Calculated properties

- pristine (010) facet of β-phase Ga2O3, C atom (bonded to 3 H and N; one of 8 alike) of intact adsorbed Hf(NMe2)4, surface concentration Γ = 0.73 nm⁻²: r2SCAN+rVV10 (remark: the surface is metastable, as it has a lower form; partly dissociated, with a bond stretched by over 18%; a bond of the surface opens) min. C-H bond distance 1.09 Å, distance from C to its farthest bonded H neighbor 1.10 Å, d_C-N 1.49 Å, height along the surface normal, measured from the adsorbate-free slab's topmost heavy atom 2.2 Å
- Ru(0001), with a full layer of H in fcc hollows, C atom (in C12H33HfN4, which has no bond to the surface; bonded to 2 H, N and C; C-N 1.50 Å, C-C 1.51 Å; one of 3 alike) of reacted Hf(NEtMe)4 (turned into C12H33HfN4 (with H from the slab, with no bond to the surface)), coverage 0.63 per nm²: r2SCAN+rVV10 (remark: other products may be lower) min. C-H bond distance 1.09 Å, distance from C to its farthest bonded H neighbor 1.10 Å, height along the surface normal, measured from the adsorbate-free slab's topmost heavy atom 3.8 Å